Au 5-mer on Si(111) with a complete CH3 termination of one CH3 on every top Si atom, most stable cluster geometry obtained, surface reaction not included
functional: r2SCAN+rVV10
remark: this method missed its lab check; may include a change of the surface itself; a larger cell may hold a lower, longer shape
cluster binding energy per atom vs. separated adatoms on the surface (positive = bound): 1.66 eV
detachment energy of one atom to an isolated adatom: 2.00 eV

4-atom Sb cluster on the bare TiN(100) surface, most stable cluster geometry obtained, surface reaction not included
functional: RPBE
remark: the same calculation in r2SCAN+rVV10 missed its lab check
cluster binding energy per atom vs. separated adatoms on the surface (positive = bound): 0.46 eV
detachment energy of one atom to an isolated adatom: 0.78 eV
binding energy per atom relative to free atoms (positive = bound): 2.32 eV
ΔE of fission into supported clusters of size 2 and 2: 1.61 eV

a 5-atom In cluster on α-cristobalite SiO2(101) with 4.9 F per nm², lowest form found, unreacted with the surface
functional: DFT-PBEsol
remark: the same calculation in r2SCAN+rVV10 missed its lab check
cluster binding energy per atom vs. separated adatoms on the surface (positive = bound): 1.39 eV
detachment energy of one atom to an isolated adatom: 1.89 eV
binding energy per atom relative to free atoms (positive = bound): 1.55 eV